PBEsol+DMFT run on MnPt7 (I4/mmm), neutral Pt vacancy (site 1 of 3), 32-atom cell finished: largest local d moment surviving at long times in the paramagnet = 4.077 Bohr magnetons, maximum equal-time d-shell moment = 4.162 Bohr magnetons
PBEsol+DMFT run on MnRh5In4 (P4/mmm) finished: largest local d moment surviving at long times in the paramagnet = 4.031 Bohr magnetons, maximum equal-time d-shell moment = 4.125 Bohr magnetons
PBEsol+DMFT run on HfSi2, thin film exposing the (0001) face, ≈11 Å thick, Hf → V substitution at the outermost Hf sites finished: largest local d moment surviving at long times in the paramagnet = 0.901 Bohr magnetons, maximum equal-time d-shell moment = 2.128 Bohr magnetons, quasiparticle mass renormalization = 1.488
PBEsol+DMFT run on YFe4As2 (P42/mnm) finished: largest local d moment surviving at long times in the paramagnet = 0.682 Bohr magnetons, maximum equal-time d-shell moment = 1.896 Bohr magnetons, quasiparticle mass renormalization = 1.878
PBEsol+DMFT run on V4N5 (I4/m) finished: largest local d moment surviving at long times in the paramagnet = 0.165 Bohr magnetons, maximum equal-time d-shell moment = 1.656 Bohr magnetons, quasiparticle mass renormalization = 1.283
PBEsol+DMFT run on Ti3Sn, (110) film, about 10 Å thick, with Si for the outermost Sn finished: largest local d moment surviving at long times in the paramagnet = 0.407 Bohr magnetons, maximum equal-time d-shell moment = 1.720 Bohr magnetons, quasiparticle mass renormalization = 1.291
PBEsol+DMFT run on Pd4Ni5 (I4/mmm) finished: largest local d moment surviving at long times in the paramagnet = 0.556 Bohr magnetons, maximum equal-time d-shell moment = 1.056 Bohr magnetons
PBEsol+DMFT run on Mg2SiO4 (Cmc2_1), cobalt on the magnesium site (Co_{Mg}) (6-fold site), with 5% cobalt finished: largest local d moment surviving at long times in the paramagnet = 2.857 Bohr magnetons, maximum equal-time d-shell moment = 2.883 Bohr magnetons
PBEsol+DMFT run on Mn2Au9Ag (P4/mmm), indium on the gold site (In_{Au}) (site 4 of 4), 1/18 substitution (remark: not the ground state) finished: largest local d moment surviving at long times in the paramagnet = 3.900 Bohr magnetons, maximum equal-time d-shell moment = 3.974 Bohr magnetons
PBEsol+DMFT run on V2Al3 (C2/m) finished: largest local d moment surviving at long times in the paramagnet = 0.158 Bohr magnetons, maximum equal-time d-shell moment = 1.898 Bohr magnetons, quasiparticle mass renormalization = 1.273
PBEsol+DMFT run on 3R-InSe, titanium on the selenium site (Ti_{Se}) (site 1 of 2), 1/14 substitution finished: largest local d moment surviving at long times in the paramagnet = 0.296 Bohr magnetons, maximum equal-time d-shell moment = 1.459 Bohr magnetons
PBEsol+DMFT run on V3TeSe (Cmcm) finished: largest local d moment surviving at long times in the paramagnet = 0.270 Bohr magnetons, maximum equal-time d-shell moment = 1.925 Bohr magnetons, quasiparticle mass renormalization = 1.305
PBEsol+DMFT run on Ba3NiO4 (R-3c) finished: largest local d moment surviving at long times in the paramagnet = 1.885 Bohr magnetons, maximum equal-time d-shell moment = 1.930 Bohr magnetons
PBEsol+DMFT run on VAl2Fe (Fmmm) finished: largest local d moment surviving at long times in the paramagnet = 1.466 Bohr magnetons, maximum equal-time d-shell moment = 2.216 Bohr magnetons, quasiparticle mass renormalization = 2.900
PBEsol+DMFT run on La3CoGa3Sn2 (P-62m) finished: largest local d moment surviving at long times in the paramagnet = 0.333 Bohr magnetons, maximum equal-time d-shell moment = 1.494 Bohr magnetons, quasiparticle mass renormalization = 1.254
PBEsol+DMFT run on orthorhombic Co2Si finished: largest local d moment surviving at long times in the paramagnet = 0.279 Bohr magnetons, maximum equal-time d-shell moment = 1.407 Bohr magnetons
PBEsol+DMFT run on L12-ordered Fe3Pt, palladium on the iron site (Pd_{Fe}), 1/24 substitution finished: largest local d moment surviving at long times in the paramagnet = 2.123 Bohr magnetons, maximum equal-time d-shell moment = 2.567 Bohr magnetons
PBEsol+DMFT run on MoCrAsP3 (Cm) finished: largest local d moment surviving at long times in the paramagnet = 0.283 Bohr magnetons, maximum equal-time d-shell moment = 1.918 Bohr magnetons, quasiparticle mass renormalization = 1.198
PBEsol+DMFT run on Ti5Te4 (I4/m), cobalt on the titanium site (Co_{Ti}) (12-fold site), with 10% cobalt (remark: doubtful: the cells may differ in a second way, such as a distortion that only some of them made, so their differences needn't come from the stated change) finished: largest local d moment surviving at long times in the paramagnet = 1.286 Bohr magnetons, maximum equal-time d-shell moment = 1.714 Bohr magnetons
PBEsol+DMFT run on Co2Au10InSn3 (Cm) finished: largest local d moment surviving at long times in the paramagnet = 1.054 Bohr magnetons, maximum equal-time d-shell moment = 1.638 Bohr magnetons, quasiparticle mass renormalization = 2.341
PBEsol+DMFT run on Sr2MnO3F (P4/nmm), (100) surface plane, 7.6 Å thin film (remark: not the ground state) finished: largest local d moment surviving at long times in the paramagnet = 3.885 Bohr magnetons, maximum equal-time d-shell moment = 3.975 Bohr magnetons
PBEsol+DMFT run on ordered Ta0.25Nb0.75Co2Al (Pm-3m) finished: largest local d moment surviving at long times in the paramagnet = 0.536 Bohr magnetons, maximum equal-time d-shell moment = 1.705 Bohr magnetons, quasiparticle mass renormalization = 1.985
PBEsol+DMFT run on Ba3CaRu2O9 (P-3m1), copper on the ruthenium site (Cu_{Ru}), with 25% copper finished: largest local d moment surviving at long times in the paramagnet = 2.164 Bohr magnetons, maximum equal-time d-shell moment = 2.531 Bohr magnetons
PBEsol+DMFT run on beta-BiFeO3 (Pnma), (100) surface, 11.1 Å film (remark: not the ground state) finished: largest local d moment surviving at long times in the paramagnet = 4.711 Bohr magnetons, maximum equal-time d-shell moment = 4.737 Bohr magnetons